Computed values

[DFT (r2SCAN)] silicon (space group No. 227), Hf_i at the undissociated 60° dislocation core, Burgers vector 1/2⟨110⟩, line along ⟨110⟩, glide plane (111), core structure: glide set, with a 5/7 ring and its core atoms paired along the line, one defect per 15.4 Å of line: distance between hafnium and its closest atom in the bulk, charge +1 = 2.51 angstrom, Löwdin atomic charge on Hf in the bulk (q = +1) = 0.06 e, Hirshfeld magnetic moment of Hf in the bulk in charge state +1 = 0.80 μB